{"compound": "dimerized Si(100) (2×1) with a monolayer of Cl, one on each dimer atom", "system": "I atom (in HfI3; bonded to Hf; one of 3 alike) of reacted HfI4 (split into ClHfI3 (with Cl from the slab, with no bond to the surface) and I (on Si)), coverage 0.85 per nm²", "method": "r2SCAN+rVV10", "remark": "other products may be lower", "d(I–Hf) [Å]": 2.66, "height above the topmost non-hydrogen atom of the adsorbate-free surface [Å]": 3.3}
{"compound": "fluorinated monoclinic HfO₂(1̄11) surface (18.3 F/nm²)", "system": "I atom (in HfI3; bonded to Hf; one of 3 alike) of reacted HfI4 (split into HfI3 (on F) and I (on Hf)), coverage 0.76 per nm²", "method": "r2SCAN+rVV10", "remark": "the surface is metastable, as it has a lower form; other products may be lower", "d(I–Hf) [Å]": 2.69, "height above the topmost non-hydrogen atom of the adsorbate-free surface [Å]": 2.3}